Computed values

Ba2OsN4 (#12) | PBE | V/N: 18.9 A^3/atom
RbTlS (#194) | r2SCAN | V/N: 30.4 A^3/atom